First-principles data

According to PBEsol on HSE06 geometries, the point defect Ag_i in alpha-GaN (charge +2, spin 1/2, about Cs symmetry, nucleus: Ga with 4 N at 1.85 to 2.11 Å, 1 Ag at 2.35 Å and 3 Ga at 2.58 to 2.67 Å, part of the defect, 3.54 Å from the atom with the most spin) has a quadrupole coupling eQVzz/h of ⁶⁹Ga of -38.9 MHz and a net spin on the atom (in its Voronoi cell) of 0.002 electrons.
At the HSE06 level, the V_O-Ca_Ga complex in beta-Ga2O3 (space group #12) (charge +2, spin 1/2, on the Ga site with 4 O at a mean 1.84 Å and the O site with 3 Ga at a mean 1.91 Å, about C1 symmetry, nucleus: Ga with 6 O at 1.92 to 2.08 Å, 2.06 Å from the atom with the most spin) (remark: the sign means little, as η is near 1) shows a quadrupole coupling eQVzz/h of ⁶⁹Ga of -13.0 MHz and a field-gradient asymmetry η of 0.90.